Computed values

crystal, space group, case, method, calculated least direct gap [eV]
Rb₂Zn₃(SeO₃)₄, "P2₁/c, #14", on the r2SCAN structure, mTASK, 5.75